Simulation summary

compound & symmetry & system & theory & energy of formation [eV/atom] \\
\hline
Ag2ZnPtO4 & P2/m, no. 10 & spin polarisation off & DFT-r2SCAN & -0.8 \\
BeNiHfS4 & I4/mcm & - & r2SCAN+rVV10 & -1.0 \\
RbAgSnBi2 & C2/m, no. 12 & - & DFT-r2SCAN & -0.2 \\
Cs2PtHg & Cmcm & - & DFT-r2SCAN & -0.2 \\
Be2B6O11 & P1, no. 1 & - & DFT-r2SCAN & -2.6 \\
Ag3ZnO2 & P31m, no. 157 & - & DFT-r2SCAN & -0.6 \\
MgMn2Te3 & I-4m2, no. 119 & - & r2SCAN+rVV10 & -0.7 \\
Ni2ZrS4 & I41/a & - & r2SCAN+rVV10 & -1.0 \\